Calculated properties

CaAgTi(PO4)3 (space group R3c) by r2SCAN shifted to the HSE06 gap => calculated onset above band gap 0.05 eV, onset of direct absorption at 10 per μm 2.14 eV, direct absorption at 589 nm 0.00 per μm, efficiency of an ideal solar cell 0.5 μm thick by direct absorption 19.3 %
YSc5N6 (space group C2/m) by r2SCAN shifted to the HSE06 gap => calculated onset above band gap 0.90 eV, onset of direct absorption at 10 per μm 1.98 eV, direct absorption at 589 nm 15 per μm, efficiency of an ideal solar cell 0.5 μm thick by direct absorption 10.6 %